{"formula": "hydroxylated β-Ga₂O₃(010) with 5.8 terminal and 5.8 bridging OH/nm²", "case": "reaction O-SnMe(NMe2)2* + H2O → O-SnMe(NMe2)(OH)* + HNMe2 (co-reactant's ligand exchange; following O-H* + SnMe(NMe2)3 → O-SnMe(NMe2)2* + HNMe2; the grafted Sn is bonded to one O and one OH of the surface), 1.37 nm² simulation cell", "xc": "r2SCAN+rVV10", "transition-state interatomic distance of the Sn–O bond made in the reaction [Å]": 2.78, "transition-state interatomic distance of the H–O bond made in the reaction [Å]": 1.34, "transition-state interatomic distance of the H–N bond made in the reaction [Å]": 1.66, "transition-state interatomic distance of the O–H bond broken in the reaction, smaller of two values [Å]": 1.01, "TS bond length of the longer of the two O–H bonds that are cleaved [Å]": 1.09, "transition-state interatomic distance of the Ga–N bond broken in the reaction [Å]": 3.26}